First-principles data

PBEsol predicts that MgCdSn2O6 (space group R3) has an effective mass of electrons of 0.20 m0.

LDA+U gives MoCrO6 (space group Pm) (remark: doubtful: it relaxed to a cell whose proportions differ from the given one's by over 8%) a hole conductivity effective mass (directional harmonic mean) of 2.670 m0.